Simulation summary

- LiInHf$_{2}$O$_{6}$ (lithium indium hafnium oxide) (space group Pmm2), at 3 GPa: PBEsol mean electron effective mass 0.52 m_e
- ordered In$_{0.5}$Ga$_{0.5}$P (space group Cm), at 0.5 GPa: PBE+D3 hole mass (harmonic mean over directions) 0.169 m_e
- Mo$_{4}$S$_{4}$SeTe$_{3}$ (space group Pm), (001) in-plane biaxial strain of -0.5%: r2SCAN+D3(BJ) longest distance from Se to its first shell of neighbours 2.542 Å, strain normal to the (001) plane 0.232 %
- Cs2AgAuI3Cl3 (space group Fmm2): PBE volume 39.5 Å³/atom
- GeSi5C6 (space group P3m1): PBEsol formation energy -0.16 eV/atom
- LaFe$_{2}$TiO$_{6}$ (lanthanum iron titanium oxide) (space group P3m1), lattice parameters set to LaLu$_{2}$TiO$_{6}$ values: r2SCAN+rVV10 density of states within about 0.2 eV of the Fermi level 0.316 states/eV per atom, spin polarisation near the Fermi level -100 %, largest spin moment on one atom 3.920 μB
- MoW$_{3}$VC$_{4}$N (space group Cm), uniaxially strained by +2.25% along [100], zero transverse strain: r2SCAN mean distance to the nearest neighbour 2.172 Å, shortest distance from Mo to its first shell of neighbours 2.178 Å, longest distance from Mo to its first shell of neighbours 2.233 Å
- SrNbO3 (space group Pm-3m), on the lattice of SrFeO3: PBEsol mean distance to the nearest neighbour 2.055 Å, mean distance from the Nb site to its 6 nearest neighbours 1.898 Å
- ordered Ga$_{0.5}$Sc$_{0.5}$N (space group P$\bar{4}$m2): r2SCAN calculated smallest direct gap 3.203 eV
- Al$_{2}$B$_{2}$N$_{3}$Sb (space group P$\bar{6}$m2): r2SCAN+rVV10 formation energy 2.09 eV/atom
- half-Heusler PtTiGe: HSE06 calculated band gap 1.71 eV
- ordered Si$_{2.5}$Ge$_{0.5}$P$_{4}$ (space group Pm): PBEsol volume 19.9 Å³/atom